Computed values

Compound & Symmetry & Case & Theory & Mean distance to the nearest neighbour [Å] & Distance between the film's outermost nuclei [Å] & Shortest distance between two atoms [Å] \\
\hline
CaHgSn & P63mc & (11-20) surface, 9.6 Å film & DFT (r2SCAN) & 2.930 & 7.778 & 2.807 \\
ZrRuPdGa & I-4m2 & (100) surface, 4.2 Å film & DFT (r2SCAN) & 2.589 & 2.554 & 2.586 \\
Ir4Rh3(0 0 1) & No. 139 & film 13.3 angstroms in thickness & DFT (r2SCAN) & 2.672 & 11.34 & 2.648 \\
ordered Ba0.5Sr0.5(10-10) & No. 164 & film 11.0 angstroms in thickness & DFT (r2SCAN) & 4.285 & 9.061 & 4.203 \\